First-principles data

| compound | system | theory | remark | result |
|---|---|---|---|---|
| amorphous InGaZnO4 with 6.9 OH per nm² | reaction HfCl4 → HfCl3* + Cl*, 1.16 nm² cell | r2SCAN+rVV10 | an unconfirmed saddle; one patch of a glass that a learned potential made; other bonds change too; the slab has a lower form | Bader charge on the reacting O atom in the transition state -1.32 e; Bader charge on the reacting Ga atom in the transition state 1.91 e; Bader charge on the reacting Hf atom in the transition state 2.56 e; Bader charge on the reacting Cl atom in the transition state -0.66 e |
| silanol-terminated SiO$_2$ (α-cristobalite, (101) face) with 4.9 single ≡Si–OH sites per nm² | surface O atom (bonded to Si, and to Mo of the adsorbate; 0.3 Å below the adsorbate-free surface's top heavy atom) beside the adsorbed product of the step O-MoCl4* + iPrOH → O-MoCl3(OiPr)* + HCl (earlier: MoCl5 binds at O-H and loses Cl as HCl), adsorbed at an areal density of 0.61/nm² | r2SCAN ΔSCF on r2SCAN+rVV10 geometries | its lab check passed, but had no case like this; the product may have lower forms | O 1s binding energy (referenced to the vacuum level of the adsorbate-free surface, calibrated to one measured line) 537.27 eV; E$_B$(O 1s) − E$_B$(substrate O 1s) -0.70 eV; initial-state contribution to the O 1s core-level shift relative to the substrate peak 0.57 eV; screening component of the substrate-referenced oxygen 1s binding-energy shift -1.27 eV |